Computed values

Compound & Case & Method & Result \\
\hline
gaseous GaCl3(OMe2) & name: trichloro(dimethyl ether)gallium & ωB97X-D3(BJ) & minimum Ga–Cl distance between central atom and ligand 2.141 angstrom; maximum Ga–Cl distance (central atom to ligand) 2.152 angstrom; Ga–O interatomic distance 2.029 angstrom; smallest ∠(Cl–Ga–Cl) 116 degrees; ∠(Cl–Ga–Cl)_max 117 degrees; θ$_{min}$(Cl–Ga–O) 98 degrees \\
gaseous GaCl2Br⁺ & doublet, cation of: bromodichlorogallium & ωB97X-D3(BJ) & minimum Ga–Cl distance between central atom and ligand 2.041 angstrom; maximum Ga–Cl distance (central atom to ligand) 2.123 angstrom; Ga–Br interatomic distance 2.348 angstrom; θ$_{min}$(Br–Ga–Cl) 81 degrees; widest Br–Ga–Cl angle 134 degrees; Cl–Ga–Cl angle 145 degrees \\